First-principles data

Crystal & Symmetry & System & Theory & Seebeck coefficient at 600 K (doping 1e+18 per cm³) [μV/K] & Seebeck coefficient at 600 K (doping 1e+19 per cm³) [μV/K] & Seebeck coefficient at 600 K (doping 1e+20 per cm³) [μV/K] & Seebeck coefficient at 600 K (doping 1e+21 per cm³) [μV/K] \\
\hline
KLaSi(CN2)4 & P21212 & holes & r2SCAN with spin–orbit coupling & 746 & 548 & 350 & 151 \\